First-principles data

DFT (PBE) predicts that BaB2O3F2 (space group R32) has a crystallographic density Dx of 4.15 g/cm3, an energy above the lowest-energy combination of other phases of 116 meV atom⁻¹ and a cohesion energy of 6.10 eV/atom.

DFT (r2SCAN) gives Fe2Co (space group P-3m1) a crystallographic density Dx of 8.24 g/cm3, an energy above the lowest-energy combination of other phases of 49 meV atom⁻¹, a cohesion energy of 4.80 eV/atom and a DOS at the Fermi level of 0.35 per eV per atom.

r²SCAN+D4 gives CH4O2Se (space group P21) a crystallographic density Dx of 2.41 g/cm3 and an energy above the lowest-energy combination of other phases of 332 meV atom⁻¹.

DFT (PBE) predicts that CsIF4 (space group I4/mcm) has a crystallographic density Dx of 3.63 g/cm3, an energy above the lowest-energy combination of other phases of -41 meV atom⁻¹ and a cohesion energy of 3.08 eV/atom.

DFT (r2SCAN) predicts that MnFeCoNi5 (space group Pmmm) has a crystallographic density Dx of 8.74 g/cm3, an energy above the lowest-energy combination of other phases of 28 meV atom⁻¹, a cohesion energy of 4.63 eV/atom and a DOS at the Fermi level of 0.46 per eV per atom.

DFT (r2SCAN) predicts that KMn3O6 (space group C2/m) has a crystallographic density Dx of 4.22 g/cm3, an energy above the lowest-energy combination of other phases of 1 meV atom⁻¹ and a cohesion energy of 4.84 eV/atom.

DFT (r2SCAN) predicts that A-type Nd2O3 has a crystallographic density Dx of 7.23 g/cm3 and an energy above the lowest-energy combination of other phases of 6 meV atom⁻¹. When it is measured, the density is 7.24 g/cm³ (293 K).

DFT (PBE) predicts that SrSiB2O6 (space group Cc) has a crystallographic density Dx of 3.54 g/cm3, an energy above the lowest-energy combination of other phases of 89 meV atom⁻¹ and a cohesion energy of 6.40 eV/atom.